DFT results

compound; space group; system; functional; remark; result
Ba₄CaO₁₂Ta₃; #229; C_O (next to 1 Ta), 8.33% C doping; r2SCAN; -; "average distance from the dopant site to its nearest neighbor 1.908 Å; change in cell volume per atom 2.681 %"
ILaNa₂O₆; #148; F_O, on 1 of 18 sublattice sites; HSE06; doubtful: a label or description may not fit the structure that was computed; average distance from the dopant site to its nearest neighbor 2.224 Å
Cl₆HfHg₃S₂; #14; Te_Cl (site 2 of 3), on 1 of 24 sublattice sites; PBEsol; doubtful: a label or description may not fit the structure that was computed; average distance from the dopant site to its nearest neighbor 2.716 Å
K2TlGaF6; R-3; O substituting for F, 1 in 18; HSE06; -; "average distance from the dopant site to its nearest neighbor 1.917 Å; change in cell volume per atom -3.103 %"
FPtS₄; #2; Br_F, on 1 of 4 sublattice sites; rVV10; -; "average distance from the dopant site to its nearest neighbor 2.310 Å; change in cell volume per atom 5.210 %"
AgNCO; P21/m; Ge substituting for O, 1 in 8; r2SCAN+D3(BJ); -; "average distance from the dopant site to its nearest neighbor 1.926 Å; change in cell volume per atom 6.351 %"
scheelite-type CaMoO4; I41/a; Si substituting for O, 1 in 16; HSE06; -; "average distance from the dopant site to its nearest neighbor 1.678 Å; change in cell volume per atom 6.556 %"
BaMgO₈Si₂Sr₂; #164; Cl_O (6-fold site), on 1 of 24 sublattice sites; HSE06; doubtful: the result may have an error that comes from the set-up or the analysis; average distance from the dopant site to its nearest neighbor 2.360 Å
CrMg₃N₄; #31; Si_N (site 1 of 3), 6.25% Si doping; r2SCAN; -; "average distance from the dopant site to its nearest neighbor 1.884 Å; change in cell volume per atom 2.823 %"
La₄O₁₂Zr₃; #148; Cl_O (4-fold site), on 1 of 24 sublattice sites; r2SCAN; -; "average distance from the dopant site to its nearest neighbor 2.716 Å; change in cell volume per atom 4.543 %"
PbTiO3; C2/c; P substituting for O (site 2 of 3), 1 in 24; PBEsol; -; "average distance from the dopant site to its nearest neighbor 2.421 Å; change in cell volume per atom -0.708 %"
CsFeI4; P21/c; S substituting for I (site 4 of 4), 1 in 16; r2SCAN; not the ground state; "average distance from the dopant site to its nearest neighbor 2.122 Å; change in cell volume per atom -0.200 %"
Ba₂LaO₆Ru; #2; As_O (site 3 of 3), on 1 of 18 sublattice sites; r2SCAN; not the ground state; "average distance from the dopant site to its nearest neighbor 1.854 Å; change in cell volume per atom 3.461 %"
potassium lithium sulphate; #173; Cl_O (2-fold site), on 1 of 24 sublattice sites; r2SCAN; -; "average distance from the dopant site to its nearest neighbor 2.280 Å; change in cell volume per atom 7.569 %"
CsRb2YI6; R3; Se substituting for I (site 1 of 2), 1 in 18; r2SCAN; -; "average distance from the dopant site to its nearest neighbor 2.738 Å; change in cell volume per atom -2.750 %"
HfCrN; P4/nmm; Mn substituting for Cr, 1 in 8; r2SCAN; doubtful; average distance from the dopant site to its nearest neighbor 2.084 Å
CsFH; #12; O_F, on 1 of 8 sublattice sites; PBEsol; -; "average distance from the dopant site to its nearest neighbor 0.994 Å; change in cell volume per atom 16.96 %"
disodium tetraselenide; #122; Bi_Se (4-fold site), on 1 of 32 sublattice sites; r2SCAN; -; "average distance from the dopant site to its nearest neighbor 2.600 Å; change in cell volume per atom 1.874 %"
BiFSe₂Sr; -; Ti_Bi in a sheet, on 1 of 4 sublattice sites; r2SCAN; -; average distance from the dopant site to its nearest neighbor 2.338 Å
Ba₂SnTe₃; #2; I_Te (5-fold site), on 1 of 18 sublattice sites; r2SCAN; doubtful: a label or description may not fit the structure that was computed; average distance from the dopant site to its nearest neighbor 3.515 Å
Cl₆CsInK₂; #146; F_Cl (site 1 of 2), on 1 of 18 sublattice sites; HSE06; -; "average distance from the dopant site to its nearest neighbor 2.096 Å; change in cell volume per atom -0.741 %"